Crystal	Symmetry	Theory	Result
monoclinic CuMnS2	Cm	DFT-r2SCAN	mean Bader charge on copper atoms 0.57 e; mean Bader charge on manganese atoms 1.21 e; mean Bader charge on sulfur atoms -0.89 e
monoclinic Sr6GeN2	C2/m	r²SCAN+rVV10	mean Bader charge on strontium atoms 1.21 e; mean Bader charge on germanium atoms -2.65 e; mean Bader charge on nitrogen atoms -2.08 e
orthorhombic PdAu3Zn4	Pmma	DFT-r2SCAN	mean Bader charge on palladium atoms -0.45 e; mean Bader charge on gold atoms -0.64 e; mean Bader charge on zinc atoms 0.59 e
tetragonal NbRu3Al2	P4/mmm	DFT-r2SCAN	mean Bader charge on niobium atoms 1.32 e; mean Bader charge on ruthenium atoms -1.73 e; mean Bader charge on aluminum atoms 1.93 e
rhombohedral CaHfSb2	R3m	r²SCAN+rVV10	mean Bader charge on calcium atoms 1.39 e; mean Bader charge on hafnium atoms 1.62 e; mean Bader charge on antimony atoms -1.51 e
tetragonal La2Au3GaAl4	P-4m2	DFT-r2SCAN	mean Bader charge on lanthanum atoms 1.55 e; mean Bader charge on gold atoms -2.68 e; mean Bader charge on gallium atoms -1.02 e; mean Bader charge on aluminum atoms 1.49 e
rhombohedral PtSe	R-3m	r²SCAN+rVV10	mean Bader charge on platinum atoms -0.03 e; mean Bader charge on selenium atoms 0.03 e
rhombohedral RbPu3I8	R-3m	r²SCAN+rVV10	mean Bader charge on rubidium atoms 0.79 e; mean Bader charge on plutonium atoms 1.56 e; mean Bader charge on iodine atoms -0.69 e
tetragonal Ba2NiPt3Sb4	P-4m2	DFT-r2SCAN	mean Bader charge on barium atoms 1.30 e; mean Bader charge on nickel atoms -0.14 e; mean Bader charge on platinum atoms -1.05 e; mean Bader charge on antimony atoms 0.17 e
orthorhombic Ca2Au3P	Pmm2	DFT-r2SCAN	mean Bader charge on calcium atoms 1.49 e; mean Bader charge on gold atoms -0.77 e; mean Bader charge on phosphorus atoms -0.67 e
monoclinic Tl3Bi2ScSe6	C2/m	r²SCAN+rVV10	mean Bader charge on thallium atoms 0.56 e; mean Bader charge on bismuth atoms 1.16 e; mean Bader charge on scandium atoms 1.80 e; mean Bader charge on selenium atoms -0.97 e
trigonal ScPd2InGa2	P-3m1	DFT-r2SCAN	mean Bader charge on scandium atoms 1.54 e; mean Bader charge on palladium atoms -0.98 e; mean Bader charge on indium atoms 0.36 e; mean Bader charge on gallium atoms 0.03 e
Sc5PtAu2	Pbam	DFT-r2SCAN	mean Bader charge on scandium atoms 1.52 e; mean Bader charge on platinum atoms -2.87 e; mean Bader charge on gold atoms -2.38 e
orthorhombic SrTi3Bi4	Fmmm	r²SCAN+rVV10	mean Bader charge on strontium atoms 1.34 e; mean Bader charge on titanium atoms 0.95 e; mean Bader charge on bismuth atoms -1.05 e
hexagonal HfTiNi4Al2	P-6m2	DFT-r2SCAN	mean Bader charge on hafnium atoms 1.68 e; mean Bader charge on titanium atoms 1.46 e; mean Bader charge on nickel atoms -1.64 e; mean Bader charge on aluminum atoms 1.71 e
double perovskite Cs2AgAsBr6	-	r²SCAN+rVV10	mean Bader charge on cesium atoms 0.86 e; mean Bader charge on silver atoms 0.56 e; mean Bader charge on arsenic atoms 1.01 e; mean Bader charge on bromine atoms -0.55 e
monoclinic SrNb4O8	Cm	DFT-r2SCAN	mean Bader charge on strontium atoms 1.60 e; mean Bader charge on niobium atoms 2.12 e; mean Bader charge on oxygen atoms -1.26 e
orthorhombic HfP2S6	Fdd2	r²SCAN+rVV10	mean Bader charge on hafnium atoms 2.25 e; mean Bader charge on phosphorus atoms 1.32 e; mean Bader charge on sulfur atoms -0.82 e
cubic DyGa3	Pm-3m	DFT-r2SCAN	mean Bader charge on dysprosium atoms 1.34 e; mean Bader charge on gallium atoms -0.45 e
V4WMn3	P4/mmm	DFT-r2SCAN	mean Bader charge on vanadium atoms 0.63 e; mean Bader charge on tungsten atoms -0.87 e; mean Bader charge on manganese atoms -0.55 e
trigonal Sc3Cu8Ag	P3m1	DFT-r2SCAN	mean Bader charge on scandium atoms 1.55 e; mean Bader charge on copper atoms -0.52 e; mean Bader charge on silver atoms -0.45 e
La2ScPd2	P4/mbm	DFT-r2SCAN	mean Bader charge on lanthanum atoms 1.22 e; mean Bader charge on scandium atoms 0.81 e; mean Bader charge on palladium atoms -1.63 e
triclinic C14H14O4	P-1	r²SCAN+rVV10	mean Bader charge on carbon atoms 0.21 e; mean Bader charge on hydrogen atoms 0.14 e; mean Bader charge on oxygen atoms -1.20 e
monoclinic C8H16	P21/c	r²SCAN+rVV10	mean Bader charge on carbon atoms 0.02 e; mean Bader charge on hydrogen atoms -0.01 e